Computed values

PBE0-D3(BJ)/SMD//B3LYP-D4 run on the aqueous cleavage of the Si-O bond of Si(OH)3-OAl(OH)3⁻ (a cluster model of a silicate of Al) by F⁻, 3 further explicit waters, etchant at 1 mol/L, associative path (remark: this method missed its lab check; continuum solvation is poor at so high a charge; includes the metal's uptake of water; the metal may hold too few waters; forms with a further bridge, which can be much lower, were left out) finished: complexation free energy at 25 °C (reactant complex minus separated reactants) = 13.2 kJ/mol, activation free energy from the separated reactants to the first transition state (Si–F bond formation) at 25 °C = 66.1 kJ/mol, ΔGIM relative to the sum of the isolated reactants (adduct intermediate, T = 25 °C) = 62.8 kJ/mol, ΔG(TS2, Si–O cleavage + 2 H transfers) vs. separated reactants at 25 °C = 97.7 kJ/mol, G(product complex) − G(separated reactants) at 25 °C = 51.4 kJ/mol
transition-state theory on rev-vdW-DF2//r²SCAN+rVV10 run on a-Al₂O₃ with an OH site density of 7.2 sites/nm², reaction O-H* + Ru(tmm)(CO)3 → O-Ru(CO)3(tmm·H)* (Ru(tmm)(CO)3 = tricarbonyl(trimethylenemethane)ruthenium), 1.11 nm² cell, gas at 10 Pa (remark: this method missed its lab check on sticking probabilities; a lower path may exist; one patch of a glass that a learned potential made; the slab has a lower form; with estimated vibrations) finished: log10 of the surface reaction rate constant relative to the adsorbed state, k in s⁻¹, T = 250 °C = 3.0
r²SCAN+rVV10 on rescaled PBEsol geometries run on WSi₂, (2 2 1̄) free surface, C11b structure, unreconstructed, vicinal to (110), second lowest-energy edge termination in PBEsol at midway chemical potentials, whose least coordinated atom is Si with 5 neighbours, stoichiometric (remark: not checked against measurements) finished: vacuum work function = 4.4 eV
transition-state theory on optB88-vdW//r²SCAN+rVV10 run on bare (0001) face of ruthenium, hexafluoroacetylacetone (enol) adsorbed, 1.01 nm² cell, gas at 10 Pa (remark: not checked against measurements) finished: log10 of the equilibrium fractional coverage by the intact molecule at 250 °C, ignoring reactions = 0.0
r²SCAN+rVV10 run on CoCp(CO)2 adsorbed on bare Mo(110), coverage 0.89 per nm², intact finished: Bader charge on the adsorbate (net, positive for electron loss) = -2.21 e, adsorbate-induced work function change = -0.72 eV
optB88-vdW//rev-vdW-DF2 run on SiCl₃N(CH₃)₂ on Co/Si-terminated CoSi(100) (remark: the same calculation in rev-vdW-DF2 missed its lab check on binding energies; an adsorbed state has a lower form, perhaps behind a barrier) finished: ΔG of adsorption at 200 °C and a pressure of 10 Pa, harmonic adsorbate model = 0.26 eV, ΔG of adsorption at 300 °C and a pressure of 10 Pa, harmonic adsorbate model = 0.54 eV, ΔG of adsorption at 400 °C and a pressure of 10 Pa, harmonic adsorbate model = 0.81 eV
harmonic transition-state theory on r²SCAN+rVV10//rev-vdW-DF2 run on dissociation of adsorbed CHOH into adsorbed HCO and H on the Al/Rh-terminated RhAl(110) surface (remark: the same calculation in rev-vdW-DF2 missed its lab check on barriers) finished: log10 kf(200 °C) in s⁻¹ = 10.5, log10 kf(300 °C) in s⁻¹ = 10.9, log10 kf(400 °C) in s⁻¹ = 11.2, common logarithm of the rate constant of the back reaction in s⁻¹ per site, at 300 °C and unit coverages = 2.9
PBE0-D3(BJ)//ωB97X-D3(BJ) run on gaseous Se(NHMe)2, name: bis(methylamido)selenium (remark: not checked against measurements) finished: IP_vert = 8.35 eV, adiabatic ionisation energy = 7.47 eV
harmonic transition-state theory on optB88-vdW//rev-vdW-DF2 run on bond-breaking step RhCl(CO)₂* → Rh(CO)₂* + Cl* on boron-precovered rhodium (111), 23.8 B nm⁻², 1.01 nm² cell (remark: the same calculation in rev-vdW-DF2 missed its lab check on clean surfaces' barriers; the surface itself rearranges; an adsorbed state may be short-lived; it may split as it lands; the layer has a lower arrangement that the search missed; the barrier may be too high, as the path starts above the reactants' lowest state; the saddle has no imaginary mode on a rigid slab; the layer rearranges into a lower form than its reference; may be too fast, as any rise to the separated fragments isn't counted) finished: log10 kf(200 °C) in s⁻¹ = 9.7, log10 kf(300 °C) in s⁻¹ = 10.2, log10 kf(400 °C) in s⁻¹ = 10.5
LAK on r²SCAN geometries run on amorphous In-Ga mixed oxide with a molar In-to-Ga ratio of 1:5, Ga atom (bonded to 4 O; 2.52 Å from the defect) at interstitial H (charge -1; as a hydroxyl; nearest metals Ga at 2.5 Å, In at 2.5 Å, Ga at 2.5 Å, Ga at 2.8 Å and In at 2.9 Å) (remark: such values missed their lab check; a learned potential made the glass; metals trap two of the electrons, and in HSE06 such forms are almost never as stable as charge +1) finished: ⁷¹Ga C_Q = 3.8 MHz
r²SCAN with semicore states run on amorphous phase of In-Ga-Zn-O with 3:1:2 cation stoichiometry, In atom (bonded to 6 O at 2.07 to 2.52 Å), defect-free, quenched sample 4 (remark: such values missed their lab check, which had only other elements; a learned potential made the glass) finished: quadrupole coupling constant C_Q of ¹¹⁵In = -251 MHz
r²SCAN+rVV10 run on polar orthorhombic (Pca21) ZrO2 with Ca on 3.12% of the cation sites and compensating vacancies on 1.56% of the O sites, (001) film at -3% biaxial strain, one quasi-random Zr31CaO63 cell, uniform polarization reversal with the polar and spacer layers swapping roles (remark: this method missed its lab check; real films switch at far lower fields) finished: theoretical intrinsic coercivity from the steepest slope of the polarization-reversal path, forward = 10.6 MV/cm, backward-switching intrinsic Ec, from the steepest gradient of the energy–polarization path = 7.4 MV/cm
r²SCAN+rVV10 with HSE06 band edges run on ordered In₀.₇₅Al₀.₂₅As in P4̄3m, cubic, Ni-on-Al substitution, an ordered alloy (remark: such peaks were too low in GaN; this method missed its lab check on levels) finished: emission maximum assuming radiative hole capture by a center of charge -1 = 0.44 eV
PBE0-D3(BJ) on a saddle from the learned potential OrbMol-v2 run on gas-phase ligand exchange InCp + AlCl3 → InCl + AlCpCl2 (remark: not checked against measurements; DFT didn't confirm this saddle) finished: relative electronic energy of the singlet TS for step 1 of 2 (separated reactants taken as zero) = -87.7 kJ/mol
PBE0-D3(BJ)//ωB97X-D3(BJ) run on gas-phase dissociation SbH2(OiPr) → SbH2 + OiPr (remark: not checked against measurements) finished: ΔE_diss(0 K) = 2.61 eV
transition-state theory on rev-vdW-DF2//r²SCAN+rVV10 (no better than guessing on published processes) run on bare Cu(111) versus methylated amorphous SiO2 (a model of SiOCH), with 2.8 Si-CH3 and 1.4 OH per nm², initial uptake of (2,4-dimethylpentadienyl)(ethylcyclopentadienyl)ruthenium after the inhibitor bis(dimethylamino)dimethylsilane (100 Pa; a full layer wherever it stays), precursor at 10 Pa (remark: this method missed its lab check on sticking probabilities; first steps on ideal surfaces, not a film's selectivity; one patch of a glass that a learned potential made; the slab may have a lower form; this approach missed its lab check on selectivity; uptake on Cu(111) may be too high; uptake on SiOCH is rough) finished: orders of magnitude by which uptake on Cu(111) is faster than on SiOCH at 150 °C = 14.9, orders of magnitude by which uptake on Cu(111) is faster than on SiOCH at 250 °C = 11.1, orders of magnitude by which uptake on Cu(111) is faster than on SiOCH at 350 °C = 9.1
HSE06 hybrid DFT run on zinc blende GaAs in F4̄3m, cubic, Ge at an interstitial site, in the lowest form on its migration path (remark: the same calculation in r2SCAN missed its lab check) finished: relaxation volume at charge +2, Fermi level at the top of the valence band = 22.7 Å^3, relaxation volume for q = +2, EF at the CBM = 60.2 Å^3
ωB97M-V/SMD//B3LYP-D4 run on second transition state in the aqueous cleavage of the Si-Si bond of Si(OSiH3)(SiH3)(OH)-SiH3 (a cluster model of silicon with oxygen) by OH⁻, 3 further explicit waters, etchant at 1 mol/L, associative path; at this point: Si-Si breaks finished: Wiberg bond order between the central Si and the leaving Si = 0.32, intrinsic atomic orbital (IAO) charge on the Si center = 1.40 e, leaving-silicon IAO charge = -0.18 e
r²SCAN on r²SCAN+rVV10 geometries run on hydrogenated amorphous silicon carbonitride (SiCN:H) with 21% H (modelled as Si46N32C26H28), reaction Si-C + H2O → Si-OH + H-C of one molecule with one Si-C bond, at one 1.92 Å bond picked for a low transition state, with the attacked Si bonded to 2 N and 2 C, and the leaving C to 1 H and 3 Si at angles of 84°, 111° and 113° to the bond (remark: the same calculation in r2SCAN+rVV10 missed its lab check on reaction energies; the glass is a bond-switching model; this glass's gap and easiest reactions may be those of defects; counted from a lower form of the glass) finished: reaction energy relative to the gas-phase molecule and the pristine glass (negative = exothermic) = -1.51 eV
r2SCAN meta-GGA run on wurtzite GaN with Y on 33.3% of the cation sites, (0001) film at +3% biaxial strain, one quasi-random Ga32Y16N48 cell, uniform polarization reversal through the layered hexagonal structure finished: ferroelectric polarization Ps along c, half of the total reversal 2P_s = 90.9 μC cm⁻²
optB88-vdW//rev-vdW-DF2 run on the reaction CH3CH2CH* → CH3CH2C* + H* on N/Ti-terminated TiN(100) (remark: not checked against measurements) finished: reaction energy E_rxn, non-interacting separate adsorbates = 0.72 eV
r²SCAN+rVV10 run on otherwise H-covered Si(001)-2×1, with one Sb atom in the nearest like top site that isn't bonded to the site, reaction Ge2H6(g) → GeH3* + GeH3* (dissociative adsorption) at the two atoms of one dimer (bare Si and bare Si), no H on Sb, 2.36 nm² cell finished: length of the shorter of the two newly formed Ge–Si bonds in the product = 2.37 angstrom, newly formed Ge-Si bond length in the product (longer of two) = 2.38 angstrom
rev-vdW-DF2 run on As in place of one Si atom in the top plane of the Si-terminated hexagonal MoSi2(10-11) surface (remark: this method missed its lab check on pure metals) finished: substitution energy of As for Si (As referenced to gas-phase AsH₃ minus 3/2 H₂, Si to solid Si) = -1.51 eV, impurity segregation energy, E(this site) − E(same site type 4.5 Å deep) = -1.56 eV
HSE06 on r²SCAN geometries run on amorphous phase of In-Ga-Zn-O with 2:1:1 cation stoichiometry, O atom (neighbours Ga at 1.97 Å (which has 5 O), Zn at 1.97 Å (4 O), In at 2.07 Å (4 O), In at 2.56 Å (4 O); 2.75 Å from the defect) at an O vacancy (charge +1; the missing O was bonded to 3 In and 1 Zn; nearest metals Zn at 1.9 Å, In at 2.0 Å, In at 2.4 Å, In at 2.7 Å and Zn at 3.5 Å) (remark: a learned potential made the glass; this form is never the stable one in HSE06) finished: Ns↑ − Ns↓ in the atom's PAW sphere = 0.006 electrons, p component of the local spin magnetization in the PAW sphere = 0.067 electrons